First-principles data

PET-MAD-S 1.6+D3(BJ) (machine-learned potential) run on monoclinic V4Ga3InO16 (C2, No. 5) finished: ω_max(Γ) of the simulation cell = 830.8 cm^-1, InVO4–GaVO4 mixing energy (P2/c endmembers as reference) = 12.05 meV/atom
rVV10 run on monoclinic Sc2Br2Cl (C2/m, No. 12), neutral interstitial Li, 30-atom cell (remark: doubtful: the moment doesn't fit the electron count, so bands are partly filled on this k-mesh) finished: net magnetic moment of the simulation cell (spin only) = 0.610 Bohr magnetons, largest on-site spin moment = 0.055 Bohr magnetons